Simulation summary

orthorhombic Ba3Ag(PF6)8 (space group F222, No. 22) | r2SCAN | ΔHf: -2.96 eV atom⁻¹
hexagonal Ru14B9 (space group P63/mmc, No. 194) | r2SCAN | net spin moment: 0.00 Bohr magnetons per atom
tetragonal Hf2TiAl(111) surface (space group I4/mmm, No. 139) | r2SCAN | E_surf: 2.02 J/m²
rhombohedral ordered Ge0.5Si0.5Te (space group R3m, No. 160) | HSE06 | calculated band gap Eg: 0.42 eV
hexagonal SiP2O7 (space group P63/m, No. 176) | HSE06 | calculated smallest direct band-gap energy Eg,dir: 8.22 eV
orthorhombic Ba8SnO6(100) surface (space group Amm2, No. 38) | r2SCAN | r2SCAN molecular adsorption energy of CH4: -0.14 eV
tetragonal ordered Sc9Co4Ga2Ge0.5Si0.5 (space group P4/mmm, No. 123) | r2SCAN | ΔHf: -0.43 eV atom⁻¹
orthorhombic ordered CoTeBr0.5Cl0.5 (space group Pmm2, No. 25) | r2SCAN+rVV10 | ΔHf: -0.37 eV atom⁻¹
MgScGaO4 (space group P2/m) | HSE06 with spin-orbit coupling where it matters, at 300 K | electron density-of-states effective mass (HSE06): 0.41 mₑ
trigonal Hg2Zr8N7 (space group P-3m1, No. 164) | r2SCAN | net spin moment: 0.00 Bohr magnetons per atom
alpha-Ga2O3 (space group R-3c, No. 167) | evGW0 | calculated band gap Eg: 5.50 eV; vs experiment: band gap = 5.1 eV (α, corundum)
orthorhombic NaV2O5 (space group Pmmn, No. 59) | r2SCAN | incompressibility: 59 GPa
Co5Ga (space group P4/mmm) | r2SCAN | mass density: 8.89 g/cc | E_compound − E_competing phases: 35 meV per atom | atomisation energy per atom: 4.44 eV atom⁻¹ | N(EF): 0.54 per eV per atom
tetragonal RuO2 (space group P42/mnm, No. 136) | r2SCAN | max. atomic moment: 0.75 μ_B | magnetic polarization J: 0.00 T | abs((N_↑ − N_↓)/(N_↑ + N_↓)) at EF: 0.00 % | energy of the lowest non-ferromagnetic order relative to the ferromagnetic state: -30 meV per magnetic atom
orthorhombic CoMnSiO4 (space group Pnma, No. 62) | r2SCAN+U | OER overpotential: 0.67 V | free energy change from *OH to *O: 1.90 eV | ΔG_OH*: 0.40 eV | abs(ΔG_O* − ΔG_OH* − 1.6 eV): 0.30 eV
tetragonal Mg5Pt11Ge2 (space group P4/mmm, No. 123) | r2SCAN | volume per atom: 15.8 Å³ per atom
tetragonal W5Ge3 (space group P4/mmm, No. 123) | r2SCAN | ΔHf: 0.28 eV atom⁻¹
tetragonal TiMoSb (space group I4/mmm, No. 139) | r2SCAN | volume per atom: 19.5 Å³ per atom
cubic ZnBe3Te4 (space group P-43m, No. 215) | HSEsol | volume per atom: 23.4 Å³ per atom
tetragonal Cu2ZnHfS4 (space group I-42m, No. 121) | HSE06 | net spin moment: 0.00 Bohr magnetons per atom
monoclinic Ba2Bi2O5 (space group P21/c, No. 14) | HSE06 | calculated smallest direct band-gap energy Eg,dir: 2.95 eV
rhombohedral Ba3H2Si2O6(01-15) surface (space group R-3m, No. 166) | DD-RSH-CAM, as a correction to r2SCAN+rVV10 | DD-RSH-CAM ionization potential: 7.53 eV | EA (DD-RSH-CAM): -0.11 eV
Mn2FeRh4Sb (space group I41/amd) | r2SCAN | volume per atom: 14.7 Å³ per atom
BaCa3(O2)4 (space group P2/c), (012) surface | r2SCAN | E_surf: 0.60 J/m²